DFT results

SnSe2, sheet; DFT (LDA); mean 2D Young's modulus: 63.11 N/m